DFT results

Within r²SCAN + transition-state theory with a kT/h prefactor, a Si dangling bond (backed by three O) near the interface of nitrided SiO2 on Si0.75Ge0.25(110) strained to Si (6.1 Å into the amorphous SiO2 from interface 1, total charge 0, reaction: Si• + H2O → Si-OH + H) (remark: one path at one site in one model; the bonds that change differ from those named; only one step of a longer route, starting from an intermediate; the products have a lower arrangement; not checked against measurements) is found to have a log10 of the zero-point-corrected reverse rate per second (at 125 °C) of 3.4 and a log10 of the zero-point-corrected reverse rate per second (at 400 °C) of 7.5.

Within r²SCAN molecular dynamics, one impact of a neutral 15 eV Ar atom on initially clean buckled-dimer Si(100)-p(2×2) with 13.5 F atoms added per nm² (incident along the normal, aimed at a point 0.1 Å from the highest atom, which is F, on a line that passes 0.10 Å from F 1.0 Å above the top and 1.01 Å from Si 0.2 Å below the top, slab at 0 K, at the moment of the greatest force on the projectile) (remark: one trajectory, not a mean) is found to have a force on the projectile of 19.5 eV/Å, a distance from the projectile to the nearest F atom of 1.69 Å and a depth of the projectile (below the host's highest atom, negative above it) of -2.42 Å.